Calculated properties

We ran HSE06 on hexagonal aluminum selenide AlSe (P6_3mc) and found that its calculated direct gap Eg^dir is 2.95 eV and its calculated band gap with SOC is 1.82 eV.
We ran r²SCAN+SOC on tetragonal Hf-Mn-Ni compound Hf5Mn4Ni (P4/mmm) and found that its magnetocrystalline anisotropy constant is 8.09 MJ/m³ and its magnetic anisotropy energy (MAE) is 4.2 meV per magnetic atom.
When rhombohedral I1 O6 Pa1 (R-3) is calculated with r2SCAN, the 6d orbital population per Pa atom (occupied states) is 1.6, the occupied Pa 6d band center relative to the valence band maximum is -3.25 eV, the 5f orbital population per Pa atom (occupied states) is 1.5, the occupied Pa 5f band center relative to the valence band maximum is -1.99 eV, the 5p orbital population per I atom (occupied states) is 1.3 and the occupied I 5p band center relative to the valence band maximum is -5.98 eV.
When hexagonal cesium carbide CsC8 (P6/mmm) is calculated with r2SCAN, the volume per atom is 14 Å^3/atom.
We ran r2SCAN on tetragonal Mg-Ti-Cu-Zn compound MgTiCu4Zn2 (P4/mmm) and found that its λ at the reflectance dip is 530 nm and its R at the reflectance dip is 46 %.
When monoclinic barium fluoride BaF3 (P2_1/m) is calculated with HSE06, the largest magnitude of the magnetisation integrated over one F-centred atomic sphere is 0.59 μ_B.
We ran HSE06 on tetragonal potassium copper cobalt fluoride K2CuCoF6 (P4/mmm) and found that its calculated direct gap Eg^dir is 3.27 eV.
We ran r2SCAN on orthorhombic chromium manganese nitride CrMn3N (Pmn2_1) and found that its volume per atom is 12 Å^3/atom.
When tetragonal Ba2 Bi1 Ge3 Pt4 (P-4m2) is calculated with r2SCAN, the lightness (L*) is 81, the CIELAB a* is -6, the colour coordinate b* is 14 and the C* (CIELAB color) is 15.
When Sr6CuAu2 (Pnnm) is calculated with r2SCAN, the (ρλ)_max (worst transport axis) is 52.3 ×10⁻¹⁶ Ω m².
When orthorhombic Al3 Hf1 Ir2 Ni1 Zr2 (Amm2) is calculated with r2SCAN, the absolute value of eQV_zz/h at the zirconium nucleus is 28.1 MHz, the highest Zr NQR frequency is 8.29 MHz, the Ni-site Vzz is 2.77 ×10²¹ V/m², the ηQ(Ni) is 0.18, the absolute value of eQV_zz/h at the nickel nucleus is 10.8 MHz and the highest Ni NQR frequency is 5.45 MHz.
We ran r2SCAN on trigonal scandium zinc aluminum germanide ScZnAlGe2 (P3m1) and found that its 3d orbital population per Sc atom (occupied states) is 1.8, its DOS-weighted average of E − EF over occupied Sc 3d states is -2.63 eV, its 3d orbital population per Zn atom (occupied states) is 9.9, its DOS-weighted average of E − EF over occupied Zn 3d states is -7.96 eV, its 3p orbital population per Al atom (occupied states) is 2.0 and its DOS-weighted average of E − EF over occupied Al 3p states is -5.25 eV.